LDA run on polar orthorhombic (Pca21) ZrO2 with Sc on 3.12% of the cation sites and Ta on 3.12% of the cation sites, stress-free, one quasi-random Zr30ScTaO64 cell, single domain, axis 1 the long one and 3 along the polarization as counted from fluorite (remark: not checked against measurements) finished: piezoelectric constant d33 = -3.4 pm/V, piezoelectric constant d31 = -0.9 pm/V, piezoelectric constant d32 = -2.8 pm/V, piezoelectric constant d15 = -2.1 pm/V, piezoelectric constant d24 = 8.9 pm/V, piezoelectric constant d33,f of a clamped film (along c) = -4.70 pm/V
r2SCAN+rVV10 run on wurtzite Ga0.75Sc0.25N with In on 8.33% of the cation sites, stress-free, one quasi-random Ga32Sc12In4N48 cell, single domain (remark: this method missed its lab check) finished: piezoelectric constant d33 = 9.5 pm/V, piezoelectric constant d31 = -3.9 pm/V, piezoelectric constant d15 = -3.8 pm/V, piezoelectric constant d33,f of a clamped film (along c) = 5.94 pm/V
r²SCAN run on wurtzite Zn0.67Mg0.33O with Li on 4.17% of the cation sites and compensating vacancies on 2.08% of the O sites, stress-free, one quasi-random Zn30Mg16Li2O47 cell, single domain (remark: the same calculation in r2SCAN+rVV10 missed its lab check) finished: piezoelectric constant d33 = 16.1 pm/V, piezoelectric constant d31 = -7.2 pm/V, piezoelectric constant d15 = -10.4 pm/V, piezoelectric constant d33,f of a clamped film (along c) = 8.14 pm/V
r2SCAN+rVV10 run on wurtzite Al0.67Sc0.33N with Gd on 12.5% of the cation sites, stress-free, one quasi-random Al26Sc16Gd6N48 cell, single domain (remark: this method missed its lab check) finished: piezoelectric constant d33 = 28.0 pm/V, piezoelectric constant d31 = -10.8 pm/V, piezoelectric constant d15 = -2.9 pm/V, piezoelectric constant d33,f of a clamped film (along c) = 13.64 pm/V
HSE run on wz-AlN:Sr,Zr with 4.17% Sr and 4.17% Zr as percentages of all cation sites, fully relaxed, single Al44Sr2Zr2N48 SQS, single domain (remark: the same calculation in r2SCAN+rVV10 missed its lab check) finished: piezoelectric constant d33 = 7.3 pm/V, piezoelectric constant d31 = -2.9 pm/V, piezoelectric constant d15 = -3.3 pm/V, piezoelectric constant d33,f of a clamped film (along c) = 5.25 pm/V
HSE run on wurtzite Al0.67Sc0.33N in which Ti replaces 8.33% of the cations and C replaces 8.33% of the anions, fully relaxed, single Al28Sc16Ti4C4N44 SQS, single domain (remark: the same calculation in r2SCAN+rVV10 missed its lab check) finished: piezoelectric constant d33 = 32.1 pm/V, piezoelectric constant d31 = -11.0 pm/V, piezoelectric constant d15 = -1.5 pm/V, piezoelectric constant d33,f of a clamped film (along c) = 15.87 pm/V
r2SCAN+rVV10 run on wz-GaN:Zn,Hf with 16.7% Zn and 16.7% Hf as percentages of all cation sites, fully relaxed, single Ga32Zn8Hf8N48 SQS, single domain (remark: this method missed its lab check) finished: piezoelectric constant d33 = 8.9 pm/V, piezoelectric constant d31 = -3.6 pm/V, piezoelectric constant d15 = -3.6 pm/V, piezoelectric constant d33,f of a clamped film (along c) = 5.88 pm/V
LDA run on wz-Al0.75Sc0.25N:Zn,Ti with 8.33% Zn and 8.33% Ti as percentages of all cation sites, fully relaxed, single Al28Sc12Ti4Zn4N48 SQS, single domain (remark: the same calculation in r2SCAN+rVV10 missed its lab check) finished: piezoelectric constant d33 = 29.1 pm/V, piezoelectric constant d31 = -10.5 pm/V, piezoelectric constant d15 = -2.7 pm/V, piezoelectric constant d33,f of a clamped film (along c) = 14.11 pm/V
r²SCAN run on w-AlN:B with B at 2.08% of cation sites, fully relaxed, single Al47BN48 SQS, single domain (remark: the same calculation in r2SCAN+rVV10 missed its lab check) finished: piezoelectric constant d33 = 4.8 pm/V, piezoelectric constant d31 = -2.0 pm/V, piezoelectric constant d15 = -2.2 pm/V, piezoelectric constant d33,f of a clamped film (along c) = 3.72 pm/V
GGA-PBEsol run on wurtzite-type GaN substituted with zinc on 12.5% of the cation sites and compensating nitrogen vacancies on 4.17% of the nitrogen sites, fully relaxed, single Ga42Zn6N46 SQS, single domain (remark: the same calculation in r2SCAN+rVV10 missed its lab check) finished: piezoelectric constant d33 = 3.2 pm/V, piezoelectric constant d31 = -1.8 pm/V, piezoelectric constant d15 = -3.9 pm/V, piezoelectric constant d33,f of a clamped film (along c) = 2.29 pm/V
HSE run on wurtzite ZnO:Ga with 8.33% cation-site substitution and 4.17% of cation sites vacant for charge compensation, fully relaxed, single Zn42Ga4O48 SQS, single domain (remark: the same calculation in r2SCAN+rVV10 missed its lab check) finished: piezoelectric constant d33 = 10.7 pm/V, piezoelectric constant d31 = -5.0 pm/V, piezoelectric constant d15 = -9.8 pm/V, piezoelectric constant d33,f of a clamped film (along c) = 6.00 pm/V
LDA run on polar orthorhombic (Pca21) ZrO2 with Mg on 3.12% of the cation sites and Nb on 6.25% of the cation sites, stress-free, one quasi-random Zr29Nb2MgO64 cell, single domain, axis 1 the long one and 3 along the polarization as counted from fluorite (remark: not checked against measurements) finished: piezoelectric constant d33 = -3.5 pm/V, piezoelectric constant d31 = -1.3 pm/V, piezoelectric constant d32 = -2.9 pm/V, piezoelectric constant d15 = -2.3 pm/V, piezoelectric constant d24 = 9.5 pm/V, piezoelectric constant d33,f of a clamped film (along c) = -4.90 pm/V
r2SCAN+rVV10 run on La,Sc-codoped polar orthorhombic (Pca2_1) HfO2 with La on 6.25% and Sc on 6.25% of the cation sites and compensating vacancies on 3.12% of the O sites, zero external stress, one Hf28La2Sc2O62 SQS supercell, one domain, index 1 for the long axis and 3 for the polar axis, pointing along P relative to fluorite (remark: not checked against measurements) finished: piezoelectric constant d33 = -2.6 pm/V, piezoelectric constant d31 = -1.7 pm/V, piezoelectric constant d32 = -3.1 pm/V, piezoelectric constant d15 = -2.4 pm/V, piezoelectric constant d24 = 5.6 pm/V, piezoelectric constant d33,f of a clamped film (along c) = -4.07 pm/V
LDA run on Al- and Nb-codoped o-HfO2 (Pca2₁), Al at 3.12% and Nb at 3.12% of the cation sublattice, zero external stress, one Hf30AlNbO64 SQS supercell, one domain, index 1 for the long axis and 3 for the polar axis, pointing along P relative to fluorite (remark: not checked against measurements) finished: piezoelectric constant d33 = -2.5 pm/V, piezoelectric constant d31 = -2.4 pm/V, piezoelectric constant d32 = -1.8 pm/V, piezoelectric constant d15 = -2.5 pm/V, piezoelectric constant d24 = 7.9 pm/V, piezoelectric constant d33,f of a clamped film (along c) = -3.83 pm/V
GGA-PBEsol run on polar o-Hf0.5Zr0.5O2 with 9.38% of the cations replaced by Mn and 4.69% of the O sites left vacant as compensation, zero external stress, one Zr15Hf14Mn3O61 SQS supercell, one domain, index 1 for the long axis and 3 for the polar axis, pointing along P relative to fluorite (remark: not checked against measurements) finished: piezoelectric constant d33 = -2.4 pm/V, piezoelectric constant d31 = 1.8 pm/V, piezoelectric constant d32 = -3.0 pm/V, piezoelectric constant d15 = 1.9 pm/V, piezoelectric constant d24 = 14.8 pm/V, piezoelectric constant d33,f of a clamped film (along c) = -2.95 pm/V
LDA run on wz-GaN:Ca,Ti with 12.5% Ca and 12.5% Ti as percentages of all cation sites, fully relaxed, single Ga36Ca6Ti6N48 SQS, single domain (remark: the same calculation in r2SCAN+rVV10 missed its lab check) finished: piezoelectric constant d33 = 6.8 pm/V, piezoelectric constant d31 = -2.8 pm/V, piezoelectric constant d15 = -4.0 pm/V, piezoelectric constant d33,f of a clamped film (along c) = 4.47 pm/V